Computed values

## tetragonal Ta$_{2}$Si (ditantalum silicide) [I4/mcm, no. 140], self-supporting film (orientation (110), thickness 1.6 nm), 15-atomic-layer slab, Ta-terminated on both sides, unrelaxed spacing of 0.75 Å to the subsurface Si layer
r²SCAN results
remark: this method missed its lab check on elements' work functions
work function: 4.03 eV

## Ni/NiAl(100) adlayer system with atomic Ni on the Al termination, 1.0 nm² surface supercell
rev-vdW-DF2 results
work function Φ at 23.1 nm⁻²: 4.91 eV
average Bader charge per adsorbate at a coverage of 23.1 nm⁻²: -0.49 e

## cubic OsSi (osmium monosilicide) [Pm-3m, no. 221], self-supporting film (orientation (110), thickness 0.42 nm), thickness of 2 atomic planes
r²SCAN results
remark: this method missed its lab check on elements' work functions
work function: 5.12 eV

## cubic Ir (iridium) [Fm-3m, no. 225], isolated [110] wire in vacuum, 2.15 nm in diameter,, 69 atoms per period
RPBE on rescaled r2SCAN geometries results
remark: this method missed its lab check on elements' work functions
work function: 5.21 eV

## layer of adsorbed CH on the Al/Cu-terminated (101) facet of θ-CuAl$_{2}$, 1.41 nm² surface supercell
rev-vdW-DF2 results
remark: the surface itself rearranges
work function Φ at 4.3 nm⁻²: 4.25 eV
average Bader charge per adsorbate at a coverage of 4.3 nm⁻²: -1.95 e
work function Φ at 6.4 nm⁻²: 4.23 eV
average Bader charge per adsorbate at a coverage of 6.4 nm⁻²: -1.94 e

## cubic AlOs [Pm-3m, no. 221], self-supporting film (orientation (100), thickness 0.45 nm), 3 atomic planes, top and bottom surfaces terminated by aluminum
r²SCAN results
remark: this method missed its lab check on elements' work functions; the relaxation wasn't fully converged; magnetic here, unlike the bulk, perhaps spuriously
work function: 3.81 eV

## cubic CoSi (cobalt monosilicide) [P2$_{1}$3, no. 198], self-supporting film (orientation (100), thickness 1.75 nm), 32 atomic planes, top and bottom both Co/Si-terminated, each 0.87 Å from the next Co/Si layer inward as cut, ordered overlayer of 5.2 N adatoms per nm² on the upper surface
PBEsol on rescaled r2SCAN geometries results
remark: this method missed its lab check on elements' work functions
mean work function φ (upper and lower surfaces): 4.86 eV

## cubic Nb$_{3}$Al (triniobium aluminide) [Pm-3n, no. 223], isolated [110] wire in vacuum, 0.46 nm in diameter,, 7 atoms/cell, cell formula Al$_{2}$Nb$_{5}$
PBEsol on rescaled r2SCAN geometries results
remark: this method missed its lab check on elements' work functions
work function: 3.90 eV

## tetragonal Pt$_{2}$Si (diplatinum silicide) [I4/mmm, no. 139], isolated [110] wire in vacuum, 0.65 nm in diameter,, 12 atoms/cell, cell formula Pt$_{8}$Si$_{4}$
r²SCAN results
remark: this method missed its lab check on elements' work functions; partly reconstructed from the ideal cut; counted from a Fermi level inside its gap
work function: 4.86 eV

## orthorhombic Ni$_{2}$Si (dinickel silicide) [Pnma, no. 62], self-supporting film (orientation (100), thickness 0.74 nm), 18-layer slab, Ni-terminated on both sides, outermost Ni–Ni interlayer spacing 0.63 Å before relaxation
r²SCAN results
remark: this method missed its lab check on elements' work functions
work function: 4.72 eV

## adsorbate layer of C$_{2}$H$_{5}$ on Ni$_{2}$Al$_{3}$(10-11) with Al termination, 1.21 nm² surface supercell
rev-vdW-DF2 results
work function Φ at 6.6 nm⁻²: 4.16 eV
average Bader charge per adsorbate at a coverage of 6.6 nm⁻²: -0.71 e
work function Φ at 8.3 nm⁻²: 4.25 eV
average Bader charge per adsorbate at a coverage of 8.3 nm⁻²: -0.69 e

## cubic TaC (tantalum monocarbide) [Fm-3m, no. 225], self-supporting film (orientation (111), thickness 0.64 nm), 5 atomic planes, top and bottom surfaces terminated by tantalum
r²SCAN results
remark: this method missed its lab check on elements' work functions
work function: 4.92 eV

## cubic Al$_{3}$Sc (scandium trialuminide) [Pm-3m, no. 221], self-supporting film (orientation (110), thickness 1.3 nm), 9 atomic layers thick, Al-terminated top and bottom, top side covered with 4.2 ordered N adatoms per nm²
RPBE on rescaled r2SCAN geometries results
remark: this method missed its lab check on elements' work functions
mean work function φ (upper and lower surfaces): 4.07 eV

## ScAl [Pm-3m], free-standing 0.51 nm thick (100) film, 3 atomic layers, both faces Al-terminated
PBEsol on rescaled r2SCAN geometries results
remark: this method missed its lab check on elements' work functions
work function: 4.07 eV

## clean Rh(111) surface after uptake of 4.0 Cl atoms/nm², surface unit cell of 0.75 nm²
rev-vdW-DF2//r2SCAN+rVV10 results
remark: r2SCAN+rVV10 missed its lab check on level shifts; r2SCAN+rVV10's magnetism here may be an artefact
work function Φ: 5.22 eV
Δφ vs. the unmodified surface: -0.23 eV

## hexagonal NbSi$_{2}$ (niobium disilicide) [P6$_{2}$22, no. 180], self-supporting film (orientation (10-10), thickness 1.62 nm), 23-layer slab, Si-terminated on both sides, outermost Si–Si interlayer spacing 0.66 Å before relaxation
PBEsol on rescaled r2SCAN geometries results
remark: this method missed its lab check on elements' work functions
work function: 4.39 eV

## cubic HfN (hafnium mononitride) [Fm-3m, no. 225], isolated [100] wire in vacuum, 1.02 nm in diameter,, 32 atoms/cell, cell formula Hf$_{16}$N$_{16}$
RPBE on rescaled r2SCAN geometries results
remark: this method missed its lab check on elements' work functions
work function: 2.39 eV

## trigonal Al$_{3}$Pt$_{2}$ [P-3m1, no. 164], self-supporting film (orientation (0001), thickness 1.04 nm), 10-atomic-layer slab, Al-terminated on both sides, unrelaxed spacing of 0.97 Å to the subsurface Pt layer
r²SCAN results
remark: this method missed its lab check on elements' work functions
work function: 4.27 eV

## cubic W (tungsten) [Im-3m, no. 229], self-supporting film (orientation (110), thickness 1.12 nm), 5-atomic-layer slab, ordered F adsorption on the top side at a coverage of 7 × 10¹⁴ atoms/cm²
r²SCAN results
remark: this method missed its lab check on elements' work functions
mean work function φ (upper and lower surfaces): 5.02 eV

## CH* on Al/Cu-terminated η2-CuAl(001) (b < c < a), 1.23 nm² surface supercell
rev-vdW-DF2 results
remark: the surface itself rearranges; at best metastable in rev-vdW-DF2; lies above a mixture of thinner and denser layers in rev-vdW-DF2
work function Φ at 10.6 nm⁻²: 3.84 eV
average Bader charge per adsorbate at a coverage of 10.6 nm⁻²: -1.71 e

## clean Au(100) surface after uptake of 5.9 H atoms/nm², surface unit cell of 1.34 nm²
rev-vdW-DF2//r2SCAN+rVV10 results
remark: r2SCAN+rVV10 missed its lab check on level shifts
work function Φ: 5.32 eV
Δφ vs. the unmodified surface: 0.01 eV

## clean Mo(211) surface after uptake of 6.2 S atoms/nm², surface unit cell of 0.97 nm²
RPBE//r2SCAN+rVV10 results
remark: r2SCAN+rVV10 missed its lab check on level shifts; r2SCAN+rVV10's magnetism here may be an artefact
work function Φ: 4.52 eV
Δφ vs. the unmodified surface: 0.59 eV

## clean TiN(100) surface after uptake of 8.4 I atoms/nm², surface unit cell of 0.71 nm²
r2SCAN+rVV10 results
work function Φ: 5.04 eV
Δφ vs. the unmodified surface: 2.23 eV

## orthorhombic NiSi (nickel monosilicide) [Pnma, no. 62], self-supporting film (orientation (010), thickness 3 nm), 18-atomic-layer slab, ordered N adsorption on the top side at a coverage of 3.5 × 10¹⁴ atoms/cm²
RPBE on rescaled r2SCAN geometries results
remark: this method missed its lab check on elements' work functions
mean work function φ (upper and lower surfaces): 4.58 eV